With DFT-r2SCAN, we obtain for a (111)-oriented surface of ruthenium metal (Ru) [Fm-3m, cubic] (10.9 Å thick film) a surface energy γ of 2.49 J/m². With DFT-PBE, we obtain for the Vac(P)^{×} defect (next to 2 Al and 2 In) in Al3InP2Sb2 [P1, triclinic] (32-atom supercell) an average outward movement of the atoms coordinating the defect site of -0.153 angstrom and a maximum displacement of a host atom from its unrelaxed position of 0.617 angstrom.